Simulation summary

[HSE06 hybrid DFT] wurtzite GaN (P63mc, hexagonal), vacancy–H defect pair (V_Ga–H_i), charge 0, spin 1, about Cs symmetry, nucleus: N with 3 Ga at 1.88 to 1.89 Å, 3.41 Å from the atom with the most spin: spin-up minus spin-down p occupation in the atom's PAW sphere = 0.086 electrons
[HSE06 hybrid DFT] alpha-quartz SiO2, C–Ge defect pair (C_O–Ge_Si), charge 0, spin 1, about C1 symmetry, nucleus: O with 2 Si at 1.61 to 1.62 Å, 2.75 Å from the atom with the most spin: spin-up minus spin-down p occupation in the atom's PAW sphere = 0.022 electrons
[HSE06 hybrid DFT] α-Al2O3 (R-3c), Cl on O's site next to a vacancy of Al, charge +1, spin 1/2, about C1 symmetry, nucleus: O with 3 Al at 1.88 to 1.92 Å, with the most spin (remark: the ground state is unsure): spin-up minus spin-down p occupation in the atom's PAW sphere = 0.568 electrons
[HSE06 hybrid DFT] bixbyite In2O3 (Ia-3, cubic), vacancy–H defect pair (V_In–H_i), charge -1, spin 1/2, on the In site with 6 O at a mean 2.19 Å, about C1 symmetry, nucleus: O with 3 In at 2.18 to 2.29 Å, with the most spin (remark: this charge is never the stable one): spin-up minus spin-down p occupation in the atom's PAW sphere = 0.716 electrons
[HSE06 hybrid DFT] Si2N2O (Cmc21), N on O's site, charge 0, spin 1/2, about Cs symmetry, nucleus: N with 3 Si at 1.72 Å, 2.65 Å from the atom with the most spin, mean of 2 alike: spin-up minus spin-down p occupation in the atom's PAW sphere = 0.037 electrons
[HSE06 hybrid DFT] m-HfO2, As-for-Hf substitution (As_Hf), charge -2, spin 1/2, about C1 symmetry, nucleus: O with 3 Hf at 2.05 to 2.15 Å, 2.95 Å from the atom with the most spin (remark: this charge is never the stable one): spin-up minus spin-down p occupation in the atom's PAW sphere = 0.008 electrons
[HSE06 hybrid DFT] baddeleyite (ZrO2), Cu-for-Zr substitution (Cu_Zr), charge +1, spin 1, about C1 symmetry, nucleus: O with 2 Zr at 2.07 to 2.10 Å and 1 O at 2.30 Å, 2.72 Å from the atom with the most spin (remark: a lower, rearranged state exists): spin-up minus spin-down p occupation in the atom's PAW sphere = 0.615 electrons
[HSE06 hybrid DFT] β-Si3N4 (P63/m), interstitial Fe, charge -2, spin 1, about Cs symmetry, nucleus: N with 3 Si at 1.70 to 1.89 Å and 1 Fe at 2.37 Å, 2.37 Å from the atom with the most spin, mean of 2 alike: spin-up minus spin-down p occupation in the atom's PAW sphere = 0.009 electrons
[HSE06 hybrid DFT] zincite (ZnO), Cu-for-Zn substitution (Cu_Zn), charge 0, spin 1/2, about Cs symmetry, nucleus: O with 1 Cu at 1.89 Å and 3 Zn at 1.99 Å, 1.89 Å from the atom with the most spin (remark: its structure isn't quite that of the measured centre): spin-up minus spin-down p occupation in the atom's PAW sphere = 0.082 electrons
[HSE06 hybrid DFT] ordered Hf0.5Zr0.5O2 (Pc, monoclinic), F–H defect pair (F_O–H_i), polar orthorhombic phase, Hf and Zr in alternate (001) planes, charge +1, spin 1/2, on the O site with 1 Hf and 2 Zr at a mean 2.11 Å, about C1 symmetry, nucleus: O with 2 Zr at 2.02 to 2.22 Å and 1 Hf at 2.08 Å, 2.22 Å from the atom with the most spin (remark: this charge is never the stable one): spin-up minus spin-down p occupation in the atom's PAW sphere = 0.012 electrons
[HSE06 hybrid DFT] zinc-blende BN, interstitial B (B_i), charge 0, spin 1/2, about C2v symmetry, nucleus: N with 4 B at 1.52 to 1.58 Å, 2.23 Å from the atom with the most spin, mean of 4 alike: spin-up minus spin-down p occupation in the atom's PAW sphere = 0.012 electrons
[HSE06 hybrid DFT] anatase (TiO2), Fe-for-Ti substitution (Fe_Ti), charge 0, spin 2, about D2d symmetry, nucleus: O with 2 Ti at 1.91 to 1.95 Å and 1 Fe at 1.96 Å, 1.96 Å from the atom with the most spin, mean of 4 alike: spin-up minus spin-down p occupation in the atom's PAW sphere = 0.056 electrons
[HSE06 hybrid DFT] InGaZnO4 (P2/m, monoclinic), Fe-for-Ga substitution (Fe_Ga), Ga and Zn ordered in rows, charge 0, spin 5/2, about Cs symmetry, nucleus: O with 1 Fe at 1.89 Å, 2 Zn at 1.97 Å and 1 Ga at 2.17 Å, 1.89 Å from the atom with the most spin: spin-up minus spin-down p occupation in the atom's PAW sphere = 0.139 electrons
[HSE06 hybrid DFT] HfSiO4 (I41/amd, tetragonal), Hf monovacancy (V_Hf), charge -3, spin 1/2, about Cs symmetry, nucleus: O with 1 Si at 1.63 Å and 2 Hf at 2.11 to 2.31 Å, 2.84 Å from the atom with the most spin, mean of 2 alike (remark: this charge is never the stable one): spin-up minus spin-down p occupation in the atom's PAW sphere = 0.017 electrons
[HSE06 hybrid DFT] tetragonal SrTiO3 (I4/mcm, tetragonal), Cu-for-Ti substitution (Cu_Ti), charge -2, spin 1/2, about C1 symmetry, nucleus: O with 1 Ti at 1.81 Å, 1 Cu at 2.10 Å and 4 Sr at 2.59 to 2.87 Å, 2.1 Å from the atom with the most spin, mean of 2 alike (remark: some of the distortion may be the host's own): spin-up minus spin-down p occupation in the atom's PAW sphere = 0.009 electrons
[HSE06 hybrid DFT] B1 MgO, H–H defect pair (H_i–H_i), charge +1, spin 1/2, about D2h symmetry, nucleus: O with 6 Mg at 2.07 to 2.16 Å, 3.07 Å from the atom with the most spin, mean of 4 alike (remark: this charge is never the stable one): spin-up minus spin-down p occupation in the atom's PAW sphere = 0.010 electrons